Relaxed structures from a DFT study of these cases:
- an N vacancy with added 2 H near the interface of Si3N4 on the polar faces of GaN
- an N vacancy near the interface of Si3N4 on the polar faces of GaN

They can include metastable forms and reference structures, such as a clean host or a free molecule. Learned potentials proposed many of the starting structures, and made any amorphous part.

A periodic cell (Ga75H23N145Si50, charge +2, net moment 1 μB), relaxed in HSE06:
293
Lattice="11.4786 0 0 -0.4415 11.4701 0 -0.2932 -0.2245 23.9293" pbc="T T T"
Ga 7.199 8.664 0.146
N 10.197 1.23 0.443
N 0.054 6.643 0.545
N 9.198 4.407 0.7
N 5.343 8.085 0.655
N 7.019 1.96 0.838
N 3.859 2.719 0.847
N 0.791 3.587 0.844
N 6.164 4.978 0.774
N 8.404 7.296 0.848
N 10.61 9.64 0.81
N 7.516 10.481 0.835
N 4.331 11.095 0.78
N 1.728 0.438 0.868
N 3.122 5.801 0.914
N 2.248 8.861 0.853
Ga 8.764 2.499 1.263
Ga 6.56 0.248 1.438
Ga 0.447 1.693 1.357
Ga 5.712 3.17 1.416
Ga 10.971 4.881 1.423
Ga 4.835 6.298 1.394
Ga 1.82 7.038 1.361
Ga 10.193 7.858 1.392
Ga 0.919 10.188 1.417
Ga 9.317 10.977 1.365
Ga 3.412 0.911 1.471
Ga 2.621 4.101 1.471
Ga 7.86 5.559 1.498
Ga 4.033 9.324 1.467
H 7.19 8.661 2.415
N 0.399 1.753 3.338
N 8.829 2.508 3.279
N 10.993 4.84 3.345
N 10.171 7.858 3.33
N 9.293 10.957 3.313
N 6.572 0.193 3.391
N 3.521 0.945 3.423
N 5.68 3.279 3.382
N 2.608 4.014 3.414
N 7.903 5.552 3.406
N 4.877 6.369 3.402
N 1.73 7.095 3.352
N 7.151 8.656 3.425
N 3.997 9.342 3.416
N 0.875 10.127 3.382
Ga 1.72 0.462 3.998
Ga 10.14 1.264 4.005
Ga 7.039 2.006 3.951
Ga 3.929 2.739 4.037
Ga 0.835 3.521 4
Ga 9.243 4.265 3.997
Ga 6.128 5.042 4.036
Ga 3.063 5.821 3.967
Ga -0.003 6.596 4.029
Ga 8.44 7.315 4.004
Ga 5.379 8.122 3.993
Ga 2.175 8.855 4.016
Ga 10.59 9.656 3.998
Ga 7.53 10.488 3.988
Ga 4.388 11.151 4.058
N 7.009 1.99 5.928
N 9.212 4.279 5.944
N 2.998 5.782 5.939
N 8.384 7.335 5.938
N 10.536 9.652 5.947
N 7.489 10.454 5.934
N 1.702 0.46 5.97
N 10.109 1.237 5.962
N 3.914 2.736 5.987
N 0.807 3.508 5.955
N 6.1 5.073 5.98
N -0.054 6.576 5.97
N 2.107 8.869 5.966
N 4.362 11.11 6.006
H 4.677 7.926 6.362
Ga 7.126 8.666 6.517
Ga 6.571 0.212 6.613
Ga 3.454 0.965 6.638
Ga 0.39 1.737 6.641
Ga 8.768 2.495 6.598
Ga 5.681 3.238 6.609
Ga 2.561 3.995 6.613
Ga 10.981 4.784 6.606
Ga 7.89 5.557 6.581
Ga 1.708 7.075 6.614
Ga 10.14 7.879 6.619
Ga 0.798 10.165 6.638
Ga 9.249 10.936 6.627
Ga 4.695 6.173 6.693
Ga 3.766 9.423 6.704
N 6.962 8.621 8.446
N 8.754 2.498 8.545
N 7.873 5.566 8.507
N 1.71 7.089 8.549
N 6.542 0.196 8.562
N 3.445 0.966 8.584
N 0.385 1.727 8.606
N 5.664 3.238 8.551
N 2.57 4.017 8.566
N 10.988 4.791 8.551
N 4.774 6.273 8.589
N 10.099 7.907 8.557
N 3.874 9.365 8.594
N 0.81 10.148 8.601
N 9.206 10.908 8.576
Ga 9.203 4.301 9.144
Ga 8.321 7.355 9.119
Ga 10.08 1.23 9.212
Ga 6.992 1.981 9.206
Ga 3.892 2.753 9.236
Ga 6.135 5.004 9.191
Ga 2.982 5.791 9.242
Ga -0.067 6.598 9.159
Ga 5.22 8.079 9.153
Ga 7.431 10.398 9.188
Ga 4.318 11.158 9.211
Ga 1.702 0.444 9.301
Ga 0.824 3.512 9.262
Ga 2.105 8.854 9.265
Ga 10.537 9.683 9.306
N 8.323 7.386 11.029
N 10.05 1.246 11.145
N 9.188 4.345 11.062
N 6.132 4.983 11.127
N -0.075 6.638 11.072
N 5.234 8.048 11.079
N 4.268 11.094 11.132
N 6.981 1.964 11.165
N 3.885 2.761 11.184
N 0.816 3.532 11.249
N 2.988 5.805 11.17
N 2.129 8.833 11.203
N 7.413 10.392 11.152
N 1.705 0.428 11.272
N 10.539 9.746 11.326
Ga 6.466 0.161 11.733
Ga 8.763 2.569 11.713
Ga 10.948 4.87 11.674
Ga 7.862 5.629 11.727
Ga 4.786 6.25 11.722
Ga 10.073 7.9 11.744
Ga 6.983 8.589 11.72
Ga 5.654 3.216 11.799
Ga 1.655 7.053 11.847
Ga 3.918 9.282 11.768
Ga 3.474 0.966 11.881
Ga 0.34 1.714 11.862
Ga 2.589 4.051 11.947
Ga 9.111 11.005 11.877
Ga 0.913 10.11 12.031
H 0.203 1.523 13.405
H 3.716 1.121 13.461
N 6.09 0.019 13.562
N 8.93 2.957 13.561
N 10.779 5.204 13.604
N 8.069 5.779 13.637
N 4.999 6.095 13.613
N 9.972 7.821 13.638
N 6.961 8.277 13.604
N 2.923 4.287 13.82
N 1.374 7.138 13.761
N 4.037 8.678 13.751
N 9.008 0.005 13.944
N 5.555 3.133 13.887
H -0.035 4.542 14.03
N 1.544 9.823 13.973
H 6.522 3.391 14.111
Si 9.137 4.577 14.091
H 4.247 9.61 14.136
Si 8.38 7.417 14.161
Si 5.472 7.604 14.203
Si -0.245 6.842 14.282
Si 4.527 4.648 14.375
H 0.432 2.664 14.489
Si 2.359 8.346 14.495
H 9.304 10.981 14.496
Si 5.593 1.344 14.598
Si 6.944 11.189 14.632
Si 8.822 1.726 14.727
N 0.531 3.408 15.182
N 7.244 1.381 15.3
Si 2.151 3.924 15.293
Si 0.875 10.607 15.267
N 1.502 0.813 15.524
N 10.652 10.656 15.693
N 9.182 4.333 15.757
N 4.637 0.478 15.912
N 10.08 1.848 15.928
N 3.343 2.756 15.865
N 5.668 7.651 15.913
N 8.444 7.858 15.867
N 6.567 10.18 15.933
N -0.421 6.797 16.034
N 4.676 4.844 16.105
Si 10.591 3.472 16.192
N 2.783 8.052 16.183
Si -0.118 0.815 16.293
Si 3.001 1.192 16.291
H 9.015 5.124 16.362
N 1.916 5.269 16.429
Si 7.011 8.592 16.435
Si 9.776 7.593 16.914
Si 4.354 7.938 16.907
N 1.266 10.036 16.907
Si 5.247 10.874 16.915
Si 4.508 3.354 16.998
H 6.385 2.061 17.073
Si 3.417 5.407 17.216
Si 0.457 5.768 17.177
Si -0.384 10.207 17.31
N 4.227 9.586 17.534
N 11.036 4.234 17.634
Si 2.492 9.177 17.604
N 5.662 2.364 17.73
H 6.778 6.052 17.83
N 2.568 1.37 17.939
N -0.167 0.323 18.017
N 10.277 8.926 17.957
N 9.368 6.465 18.129
N 4.042 6.71 18.113
N 6.819 0.129 18.172
N 3.478 4.02 18.223
N 7.062 8.774 18.151
H 2.014 0.632 18.344
N 0.556 6.77 18.617
H 8.741 2.156 18.656
Si 7.891 5.991 18.79
Si 2.647 2.746 18.946
Si 7.349 10.373 18.86
Si 5.879 1.28 19.147
N 9.629 2.226 19.144
Si 10.038 3.91 19.066
N 8.326 4.435 19.343
N 2.093 8.862 19.343
Si 10.347 0.703 19.426
Si 10.524 6.549 19.42
N 8.948 10.693 19.517
Si 10.077 9.324 19.642
Si 6.462 8.139 19.701
Si 4.248 6.277 19.825
Si 1.58 7.282 19.939
N 4.945 -0.065 19.956
N 1.27 3.049 19.975
N 3.78 2.31 20.141
N 10.889 5.003 20.107
N 5.409 4.906 20.191
N 7.438 6.856 20.245
N 2.536 5.876 20.279
N 4.864 7.938 20.277
N 6.617 9.768 20.296
N 6.372 2.471 20.375
Si 7.09 4.035 20.436
N 9.813 7.825 20.377
N 2.115 0.329 20.513
Si 1.097 4.677 20.615
N -0.056 9.899 20.598
Si 1.686 10.075 20.578
Si 3.747 0.747 20.799
Si 4.874 3.37 20.767
Si 4.716 9.738 20.781
N 10.978 0.943 21.15
Si 1.118 1.618 21.059
H -0.405 10.723 21.102
Si 8.601 7.33 21.468
N 0.654 7.376 21.545
H 0.121 8.244 21.502
N 3.099 9.883 21.684
Si 7.155 10.155 21.88
N 8.349 0.287 22.157
N 7.366 4.28 22.178
H 7.543 0.904 22.312
N 0.755 4.849 22.33
N 4.519 3.633 22.432
N 9.5 6.043 22.391
N 7.915 8.658 22.405
N 5.481 10.155 22.384
N 4.055 0.942 22.477
Si 9.821 1.264 22.516
N 1.672 2.316 22.545
N 10.125 3.036 22.539
H 5.523 6.103 22.569
Si -0.18 6.253 22.65
Si 8.964 4.37 22.85
Si 5.8 4.701 22.949
Si 4.011 10.837 22.955
Si 3.423 2.411 23.054
Si 0.387 3.368 23.053
H 4.645 7.765 23.648
H 10.309 9.424 23.722
H 1.992 8.653 23.761
H 8.452 6.75 23.861
H 7.323 10.793 23.896

A periodic cell (Ga75H23N145Si50, charge +1), relaxed in HSE06:
293
Lattice="11.4786 0 0 -0.4415 11.4701 0 -0.2932 -0.2245 23.9293" pbc="T T T"
N 10.177 1.244 0.439
N 0.049 6.63 0.536
N 9.195 4.405 0.683
N 6.998 1.982 0.835
N 3.849 2.717 0.843
N 0.775 3.574 0.833
N 6.141 4.991 0.766
N 2.185 8.86 0.845
N 10.557 9.643 0.779
N 4.317 11.092 0.784
N 1.701 0.439 0.869
N 3.076 5.781 0.916
N 8.344 7.34 0.892
N 5.285 8.088 0.887
N 7.443 10.457 0.978
Ga 8.751 2.505 1.245
Ga 10.163 7.843 1.331
Ga 9.261 10.993 1.304
Ga 0.417 1.69 1.353
Ga 5.694 3.188 1.413
Ga 10.961 4.878 1.409
Ga 4.776 6.27 1.408
Ga 1.79 7.033 1.365
Ga 7.062 8.647 1.427
Ga 0.855 10.188 1.388
Ga 6.531 0.289 1.456
Ga 3.39 0.906 1.457
Ga 2.591 4.08 1.466
Ga 7.859 5.56 1.452
Ga 3.933 9.345 1.489
N 0.368 1.748 3.335
N 8.802 2.511 3.273
N 10.971 4.834 3.335
N 10.138 7.851 3.295
N 7.1 8.648 3.337
N 9.252 10.956 3.283
N 6.536 0.201 3.411
N 3.491 0.941 3.418
N 5.655 3.28 3.384
N 2.579 4.002 3.412
N 7.877 5.557 3.378
N 4.834 6.352 3.42
N 1.702 7.09 3.357
N 3.941 9.35 3.437
N 0.836 10.124 3.364
Ga 5.352 8.125 3.888
Ga 1.689 0.455 3.982
Ga 10.105 1.252 3.986
Ga 7.016 2.007 3.953
Ga 3.905 2.733 4.032
Ga 0.805 3.512 3.994
Ga 9.214 4.272 3.979
Ga 6.109 5.044 4.03
Ga 3.025 5.807 3.975
Ga -0.043 6.597 4.011
Ga 8.387 7.342 3.97
Ga 2.126 8.854 4.022
Ga 10.545 9.652 3.963
Ga 7.492 10.452 3.962
Ga 4.355 11.151 4.066
H 5.877 8.337 5.506
N 6.986 1.99 5.932
N 9.186 4.278 5.933
N 2.952 5.748 5.943
N 8.38 7.334 5.923
N 10.506 9.649 5.927
N 7.484 10.463 5.925
N 1.681 0.452 5.963
N 10.089 1.239 5.952
N 3.895 2.723 5.987
N 0.779 3.496 5.95
N 6.074 5.084 5.98
N -0.077 6.566 5.958
N 2.051 8.865 5.969
N 4.34 11.085 6.016
H 4.416 7.844 6.504
Ga 7.173 8.685 6.534
Ga 6.553 0.202 6.603
Ga 3.436 0.95 6.633
Ga 0.368 1.728 6.629
Ga 8.748 2.494 6.587
Ga 5.66 3.24 6.603
Ga 2.532 3.973 6.609
Ga 10.956 4.778 6.593
Ga 7.87 5.564 6.569
Ga 1.682 7.062 6.605
Ga 10.126 7.873 6.599
Ga 0.76 10.162 6.627
Ga 9.231 10.941 6.609
Ga 4.647 6.162 6.7
Ga 3.716 9.401 6.714
N 6.952 8.613 8.448
N 8.742 2.491 8.537
N 5.652 3.229 8.548
N 10.975 4.782 8.543
N 7.86 5.559 8.5
N 1.699 7.078 8.544
N 10.088 7.899 8.545
N 6.529 0.187 8.558
N 3.431 0.956 8.583
N 0.371 1.716 8.598
N 2.555 4.003 8.565
N 4.761 6.251 8.603
N 3.854 9.364 8.608
N 0.792 10.14 8.595
N 9.192 10.9 8.566
Ga 9.191 4.293 9.134
Ga -0.079 6.59 9.148
Ga 8.312 7.344 9.115
Ga 5.202 8.066 9.143
Ga 10.068 1.221 9.202
Ga 6.981 1.971 9.196
Ga 3.881 2.742 9.231
Ga 6.125 4.994 9.19
Ga 2.969 5.777 9.241
Ga 7.42 10.392 9.185
Ga 4.306 11.15 9.21
Ga 1.688 0.433 9.294
Ga 0.811 3.501 9.254
Ga 2.088 8.846 9.261
Ga 10.522 9.674 9.296
N 8.322 7.373 11.024
N 10.045 1.234 11.136
N 9.184 4.334 11.054
N 6.131 4.969 11.127
N -0.077 6.627 11.063
N 5.233 8.036 11.072
N 7.411 10.381 11.148
N 4.266 11.085 11.133
N 6.979 1.952 11.158
N 3.883 2.747 11.18
N 0.813 3.519 11.244
N 2.985 5.792 11.169
N 2.125 8.822 11.2
N 1.7 0.415 11.266
N 10.535 9.734 11.32
Ga 6.465 0.151 11.73
Ga 8.76 2.558 11.705
Ga 10.946 4.858 11.663
Ga 7.861 5.616 11.726
Ga 4.784 6.239 11.719
Ga 10.073 7.888 11.736
Ga 6.982 8.576 11.713
Ga 5.653 3.202 11.794
Ga 1.654 7.041 11.839
Ga 3.917 9.27 11.761
Ga 3.469 0.953 11.881
Ga 0.335 1.701 11.855
Ga 2.59 4.038 11.943
Ga 9.109 10.993 11.873
Ga 0.911 10.097 12.028
H 0.197 1.505 13.396
H 3.703 1.098 13.457
N 6.107 0.01 13.562
N 8.939 2.944 13.552
N 10.79 5.189 13.592
N 8.08 5.765 13.634
N 5.01 6.085 13.609
N 9.984 7.805 13.629
N 6.974 8.264 13.596
N 4.05 8.665 13.744
N 2.947 4.267 13.81
N 1.387 7.123 13.751
N 9.024 -0.011 13.936
N 5.574 3.117 13.881
H -0.022 4.527 14.017
N 1.559 9.806 13.964
H 6.544 3.374 14.095
Si 9.149 4.564 14.086
H 4.257 9.597 14.132
Si 8.392 7.405 14.157
Si 5.487 7.593 14.202
Si -0.231 6.827 14.272
Si 4.549 4.634 14.371
H 0.456 2.65 14.472
Si 2.374 8.329 14.491
H 9.323 10.967 14.486
Si 5.617 1.332 14.605
Si 6.962 11.174 14.631
Si 8.844 1.711 14.719
N 0.555 3.396 15.162
N 7.269 1.367 15.298
Si 2.177 3.903 15.284
Si 0.899 10.594 15.26
N 1.528 0.8 15.514
N 9.204 4.316 15.75
N 10.676 10.645 15.679
N 4.664 0.463 15.912
N 10.108 1.832 15.908
N 3.371 2.737 15.857
N 5.69 7.64 15.909
N 8.464 7.847 15.86
N 6.589 10.166 15.931
N -0.396 6.777 16.017
N 4.703 4.825 16.098
Si 10.616 3.455 16.177
N 2.804 8.037 16.176
Si -0.093 0.801 16.286
Si 3.027 1.174 16.288
H 9.041 5.1 16.365
N 1.95 5.248 16.41
Si 7.035 8.579 16.443
Si 9.803 7.576 16.901
Si 4.376 7.923 16.906
N 1.289 10.022 16.897
Si 5.275 10.86 16.925
Si 4.536 3.334 16.994
H 6.42 2.048 17.078
Si 3.444 5.388 17.212
Si 0.492 5.745 17.157
Si -0.363 10.193 17.299
N 4.246 9.572 17.526
N 11.069 4.209 17.617
Si 2.512 9.161 17.602
N 5.69 2.348 17.728
H 6.812 6.044 17.85
N 2.597 1.349 17.934
N 10.303 8.908 17.936
N -0.14 0.309 18.005
N 9.402 6.425 18.093
N 4.064 6.694 18.106
N 6.848 0.113 18.178
N 3.503 3.998 18.213
N 7.085 8.761 18.155
H 2.048 0.61 18.344
N 0.607 6.744 18.587
H 8.744 2.14 18.685
Si 7.934 5.986 18.802
Si 2.681 2.722 18.946
Si 7.373 10.354 18.878
N 9.656 2.204 19.124
Si 10.068 3.885 19.056
Si 5.908 1.27 19.158
N 8.363 4.422 19.347
N 2.116 8.843 19.336
Si 10.371 0.68 19.419
Si 10.573 6.508 19.375
N 8.983 10.667 19.498
Si 10.114 9.293 19.636
Si 6.506 8.118 19.718
Si 4.28 6.273 19.826
Si 1.609 7.262 19.934
N 4.986 -0.073 19.961
N 1.309 3.026 19.972
N 3.822 2.287 20.13
N 10.939 4.975 20.079
N 5.433 4.899 20.187
N 2.569 5.857 20.271
N 7.504 6.855 20.252
N 9.905 7.77 20.317
N 4.9 7.919 20.273
N 6.645 9.747 20.316
N 6.405 2.474 20.372
Si 7.116 4.041 20.44
N 2.148 0.314 20.512
Si 1.136 4.655 20.609
N -0.02 9.886 20.586
Si 1.725 10.058 20.578
Si 3.781 0.725 20.805
Si 4.903 3.358 20.762
Si 4.79 9.734 20.802
N 11 0.933 21.138
Si 1.141 1.597 21.054
H -0.378 10.699 21.101
N 0.705 7.362 21.549
Si 8.701 7.37 21.463
H 0.157 8.22 21.496
N 3.149 9.881 21.674
Si 7.274 10.082 21.908
N 8.381 0.274 22.145
N 7.372 4.299 22.18
N 0.788 4.828 22.321
N 8.213 8.738 22.322
H 7.568 0.834 22.415
N 4.527 3.628 22.422
N 9.555 6.024 22.361
N 5.542 10.141 22.403
N 4.082 0.932 22.483
Si 9.818 1.258 22.494
N 1.684 2.297 22.543
N 10.131 3.033 22.523
H 5.494 6.118 22.569
Si -0.156 6.232 22.633
Si 8.981 4.395 22.833
Si 5.795 4.719 22.936
Si 3.435 2.401 23.046
Si 0.389 3.352 23.037
Si 4.064 10.823 22.954
H 10.197 9.405 23.689
H 8.036 7.215 23.806
H 4.984 7.904 23.796
H 1.95 8.639 23.753
H 6.977 10.254 23.916

A periodic cell (Ga75H23N145Si50, net moment 1 μB), relaxed in HSE06:
293
Lattice="11.4786 0 0 -0.4415 11.4701 0 -0.2932 -0.2245 23.9293" pbc="T T T"
H 7.257 10.22 0.038
N 10.15 1.227 0.448
N 0.015 6.629 0.544
N 9.177 4.405 0.684
N 4.296 11.104 0.75
N 1.671 0.432 0.847
N 6.994 1.957 0.803
N 3.833 2.718 0.825
N 0.754 3.564 0.833
N 6.131 4.972 0.751
N 2.131 8.854 0.796
N 10.519 9.632 0.792
N 3.034 5.774 0.865
N 5.25 8.074 0.892
N 8.284 7.364 0.951
N 7.405 10.376 1.024
Ga 8.735 2.497 1.253
Ga 9.216 10.966 1.328
Ga 6.527 0.261 1.433
Ga 3.361 0.907 1.437
Ga 0.392 1.68 1.36
Ga 5.688 3.162 1.398
Ga 10.945 4.874 1.416
Ga 4.739 6.242 1.379
Ga 1.769 7.031 1.365
Ga 10.12 7.839 1.364
Ga 3.88 9.351 1.418
Ga 0.822 10.184 1.386
Ga 2.573 4.082 1.462
Ga 7.84 5.56 1.46
Ga 6.969 8.601 1.609
N 0.343 1.743 3.336
N 8.794 2.504 3.27
N 10.965 4.836 3.338
N 4.807 6.276 3.349
N 10.086 7.846 3.326
N 3.856 9.409 3.319
N 9.199 10.929 3.307
N 6.53 0.187 3.388
N 3.458 0.961 3.386
N 5.652 3.244 3.356
N 2.562 4.001 3.404
N 7.874 5.547 3.382
N 1.69 7.096 3.353
N 0.792 10.128 3.358
N 6.933 8.59 3.533
Ga 5.107 8.074 3.949
Ga 1.673 0.455 3.98
Ga 10.084 1.232 3.995
Ga 7.013 1.983 3.953
Ga 3.897 2.736 4.022
Ga 0.797 3.509 3.997
Ga 9.212 4.265 3.987
Ga 6.108 5.006 4.011
Ga 3.02 5.802 3.979
Ga -0.055 6.604 4.022
Ga 2.108 8.878 4.017
Ga 10.518 9.647 3.987
Ga 7.437 10.419 4.028
Ga 4.331 11.172 4.02
Ga 8.334 7.327 4.052
H 4.494 8.222 5.473
N 7.034 1.946 5.926
N 9.237 4.271 5.937
N 6.172 4.92 5.944
N 3.058 5.807 5.949
N 10.536 9.649 5.945
N 1.686 0.466 5.956
N 10.107 1.226 5.958
N 3.905 2.753 5.974
N 0.821 3.515 5.953
N -0.029 6.583 5.967
N 8.387 7.341 5.983
N 2.128 8.906 5.971
N 7.483 10.411 5.971
N 4.34 11.227 5.964
H 5.86 7.459 6.411
Ga 6.572 0.18 6.602
Ga 3.435 0.988 6.617
Ga 0.386 1.739 6.624
Ga 8.774 2.488 6.587
Ga 5.696 3.174 6.592
Ga 2.582 4.024 6.603
Ga 10.997 4.793 6.594
Ga 7.903 5.547 6.569
Ga 4.848 6.144 6.614
Ga 1.751 7.103 6.593
Ga 10.138 7.874 6.611
Ga 3.915 9.457 6.582
Ga 0.809 10.163 6.624
Ga 9.237 10.918 6.621
Ga 7.05 8.641 6.668
N 8.772 2.491 8.542
N 5.682 3.219 8.546
N 11.007 4.788 8.547
N 7.895 5.558 8.509
N 1.738 7.083 8.536
N 3.912 9.341 8.528
N 6.565 0.183 8.566
N 3.46 0.958 8.574
N 0.403 1.727 8.598
N 2.591 4.012 8.561
N 4.801 6.261 8.557
N 10.136 7.899 8.563
N 7.05 8.629 8.601
N 0.83 10.147 8.595
N 9.234 10.91 8.583
Ga 9.221 4.293 9.133
Ga -0.031 6.595 9.144
Ga 8.371 7.336 9.148
Ga 5.263 8.069 9.126
Ga 10.103 1.227 9.201
Ga 7.009 1.967 9.195
Ga 3.911 2.742 9.219
Ga 0.847 3.511 9.244
Ga 6.151 4.996 9.17
Ga 3.025 5.792 9.207
Ga 2.149 8.853 9.215
Ga 7.469 10.406 9.221
Ga 4.337 11.132 9.174
Ga 1.72 0.439 9.283
Ga 10.562 9.675 9.294
N 10.078 1.238 11.142
N 9.214 4.331 11.058
N 6.157 4.971 11.118
N -0.044 6.627 11.065
N 8.366 7.361 11.059
N 5.258 8.034 11.071
N 4.294 11.08 11.11
N 7.006 1.954 11.163
N 3.909 2.749 11.174
N 0.842 3.524 11.24
N 3.018 5.796 11.151
N 2.159 8.826 11.176
N 7.446 10.393 11.185
N 1.73 0.422 11.262
N 10.568 9.737 11.327
Ga 6.487 0.152 11.726
Ga 8.787 2.557 11.704
Ga 10.974 4.862 11.659
Ga 7.887 5.61 11.728
Ga 4.812 6.242 11.707
Ga 10.109 7.89 11.744
Ga 7.012 8.575 11.703
Ga 3.945 9.267 11.744
Ga 0.368 1.708 11.85
Ga 5.678 3.206 11.781
Ga 1.688 7.046 11.821
Ga 3.503 0.953 11.86
Ga 2.617 4.046 11.925
Ga 9.145 10.998 11.88
Ga 0.944 10.099 12.007
H 3.754 1.105 13.444
H 0.23 1.515 13.393
N 6.113 0.009 13.559
N 8.957 2.944 13.556
N 10.807 5.191 13.593
N 8.094 5.763 13.643
N 5.025 6.085 13.604
N 10.003 7.807 13.639
N 6.989 8.264 13.596
N 1.405 7.126 13.743
N 4.065 8.666 13.741
N 2.955 4.272 13.803
N 9.035 -0.004 13.95
N 5.582 3.122 13.878
H -0.006 4.528 14.015
N 1.575 9.809 13.961
H 6.551 3.377 14.098
Si 9.166 4.564 14.086
H 4.274 9.6 14.122
Si 8.406 7.405 14.154
Si 5.502 7.595 14.194
Si -0.212 6.828 14.271
Si 4.557 4.637 14.362
H 0.463 2.648 14.469
Si 2.39 8.333 14.482
H 9.329 10.971 14.502
Si 5.615 1.333 14.591
Si 6.967 11.179 14.628
Si 8.849 1.712 14.721
N 0.564 3.391 15.163
N 7.269 1.372 15.293
Si 2.183 3.907 15.274
Si 0.905 10.591 15.256
N 1.531 0.797 15.511
N 10.682 10.642 15.68
N 3.374 2.738 15.848
N 9.216 4.316 15.751
N 4.665 0.463 15.908
N 10.113 1.831 15.914
N 5.698 7.641 15.906
N 8.472 7.85 15.86
N 6.593 10.169 15.929
N -0.387 6.779 16.019
N 4.704 4.829 16.092
Si 10.626 3.454 16.178
N 2.811 8.037 16.171
Si -0.088 0.798 16.285
Si 3.029 1.176 16.281
H 9.055 5.103 16.364
N 1.95 5.252 16.404
Si 7.041 8.582 16.438
Si 9.808 7.577 16.9
Si 4.382 7.925 16.9
N 1.294 10.021 16.896
Si 5.277 10.862 16.919
Si 4.535 3.339 16.986
H 6.415 2.049 17.063
Si 3.445 5.394 17.203
Si 0.495 5.746 17.16
Si -0.357 10.191 17.3
N 4.25 9.573 17.524
N 11.075 4.21 17.619
Si 2.517 9.158 17.598
N 5.689 2.352 17.717
H 6.813 6.049 17.843
N 2.587 1.359 17.923
N 10.307 8.909 17.939
N -0.138 0.307 18.006
N 9.403 6.428 18.094
N 4.064 6.697 18.102
N 6.849 0.117 18.172
N 3.499 4.004 18.203
N 7.087 8.765 18.152
H 2.039 0.619 18.334
N 0.604 6.743 18.593
H 8.748 2.139 18.669
Si 7.931 5.989 18.799
Si 2.672 2.731 18.936
Si 7.371 10.358 18.875
Si 5.905 1.275 19.147
N 9.655 2.205 19.119
Si 10.065 3.888 19.053
N 8.358 4.424 19.338
N 2.111 8.843 19.332
Si 10.369 0.681 19.42
Si 10.567 6.512 19.38
N 8.98 10.67 19.497
Si 10.109 9.295 19.637
Si 6.504 8.122 19.716
Si 4.278 6.276 19.822
N 4.978 -0.069 19.944
Si 1.604 7.264 19.939
N 1.302 3.032 19.967
N 3.819 2.292 20.11
N 10.93 4.977 20.08
N 5.43 4.902 20.174
N 7.498 6.856 20.249
N 2.566 5.861 20.274
N 9.893 7.774 20.322
N 4.897 7.924 20.267
N 6.642 9.752 20.313
N 6.399 2.477 20.359
Si 7.113 4.041 20.433
N 2.138 0.321 20.496
Si 1.126 4.658 20.615
N -0.024 9.887 20.585
Si 1.72 10.064 20.568
Si 4.898 3.362 20.749
Si 3.772 0.732 20.786
Si 4.783 9.739 20.792
Si 1.13 1.601 21.05
N 10.991 0.933 21.138
H -0.382 10.699 21.102
Si 8.687 7.37 21.472
H 0.148 8.22 21.5
N 0.693 7.36 21.552
N 3.141 9.891 21.657
Si 7.259 10.092 21.913
N 8.369 0.275 22.154
N 7.365 4.295 22.169
N 0.767 4.828 22.324
N 8.189 8.737 22.326
N 4.516 3.634 22.405
N 9.538 6.024 22.363
N 5.529 10.15 22.392
H 7.57 0.814 22.501
N 4.073 0.946 22.458
Si 9.805 1.252 22.506
N 1.673 2.303 22.533
N 10.118 3.027 22.526
H 5.495 6.114 22.56
Si -0.175 6.232 22.646
Si 8.967 4.392 22.839
Si 5.79 4.714 22.93
Si 4.053 10.839 22.936
Si 3.423 2.409 23.034
Si 0.374 3.349 23.041
H 1.86 8.614 23.705
H 10.148 9.388 23.704
H 5.041 7.902 23.806
H 7.931 7.319 23.874
